First-principles data

Q: What does LAK on r2SCAN geometries give for an In atom (bonded to 5 O; to 6 O without the defect; 1.96 Å from the defect) at an O vacancy with one H 2.9 Å away (charge -1; as H on metal; the missing O was bonded to 3 In; the metals nearest to the vacant site are In at 1.9 Å, In at 1.9 Å, In at 2.0 Å, Zn at 2.9 Å and Ga at 3.5 Å) in amorphous InGaZnO4 quenched at 3 K/ps (remark: such values missed their lab check, which had only other elements; a learned potential made the glass; metals trap two of the electrons, and in HSE06 such forms are almost never as stable as charge +1; includes a lasting rearrangement of the glass)?
A: The ¹¹⁵In quadrupolar coupling constant C_Q is -136 MHz.

Q: What does ωB97M-V//r2SCAN+rVV10 give for the reaction O-Hf(NMe2)3* + H2O → O-Hf(NMe2)2(OH)* + HNMe2 (co-reactant's ligand exchange; following O-H* + Hf(NMe2)4 → O-Hf(NMe2)3* + HNMe2; the grafted Hf is bonded to one O and one OH of the surface) on amorphous Ta2O5 with an areal OH density of 4.7 groups/nm² (1.27 nm² cell) (remark: r2SCAN+rVV10 missed its lab check on barriers; a barrierless path may exist; a lower path may exist; one patch of a glass that a learned potential made; the starting surface has a lower form)?
A: The transition-state energy relative to the adsorbed state is 0.07 eV and the apparent activation energy (TS relative to the separated reactants) is -0.59 eV.

Task: estimate the optB88-vdW//rev-vdW-DF2 result for the reaction SiH2I2* → SiH2I* + I* on Co/Si-terminated CoSi(100) precovered with 8.5 Cl per nm² (1.17 nm² cell) (remark: the same calculation in rev-vdW-DF2 missed its lab check on clean surfaces' barriers; the surface itself rearranges; the layer rearranges into a higher form than its reference, and a lower one may exist; the saddle has no imaginary mode on a rigid slab; the barrier may be too low, as DFT didn't follow the whole path).
Answer: activation barrier for the back reaction starting from separately adsorbed products 0.93 eV

Q: What does r2SCAN on HSE06 geometries give for S on As's site next to a vacancy of Ga in zinc-blende GaAs [F-43m] (charge -1, spin 1/2, about Cs symmetry, nucleus: S with 3 Ga at 2.37 Å, part of the defect, 3.93 Å from the atom with the most spin) (remark: the isotropic part lacks core polarization)?
A: The A_iso(³³S) is 0.13 MHz and the anisotropic ³³S hyperfine parameter b (A∥ = a + 2b) is 0.36 MHz.

Task: estimate the RPBE at r2SCAN's lattice result for the (Be_Ga–C_O) defect complex in beta-Ga2O3 [C2/m, monoclinic] (charge +1, at a 4-fold site of Ga, 4-fold site of Ga and a 3-fold site of O, C1 symmetry, local vibrational mode: the 3rd highest of 3, shared by the defect's Be and C) (remark: its lab check passed, but had no case like this).
Answer: harmonic wavenumber ν̃ 1011 cm^-1

Q: What does DD-RSH-CAM give for Fe_i in ordered AlSb0.5As0.5 [P-4m2, tetragonal] (an ordered alloy)?
A: The shortest Fe–Al bond length, q = +2 is 2.75 angstrom and the shortest Fe–Al bond length, q = +1 is 2.67 angstrom.

Q: What does DFT-r2SCAN give for an O atom (of a hydroxyl; neighbours Ga at 1.96 Å (which has 5 O), Ga at 1.97 Å (5 O); H at 1.005 Å; 1.01 Å from the defect) at interstitial H (charge +1; as a hydroxyl; nearest metals Ga at 2.3 Å, Ga at 2.4 Å, Ga at 2.5 Å, Ga at 2.6 Å and Ga at 3.4 Å) in amorphous gallium-zinc oxide (5:1 Ga:Zn) (remark: not checked against measurements; a learned potential made the glass; includes a lasting rearrangement of the glass; without the cell's charged background, about 0.2 eV higher per unit of positive charge; with the core hole its sign may differ)?
A: The initial-state oxygen 1s core-electron binding energy minus its mean value in the film without defects is 0.54 eV and the O 1s binding energy shift in the initial-state approximation, relative to the same atom without the defect is 0.84 eV.

Q: What does DFT-r2SCAN give for the H-O pair, with H interstitial and O substituting off-center for Ni, in NiSi [Pnma, orthorhombic] (MnP type structure, 96-site supercell, 2.32 Å apart, sharing no host neighbours, H beside 1 Ni and 1 Si, O beside 3 Si)?
A: The O off-site displacement is 1.13 angstrom.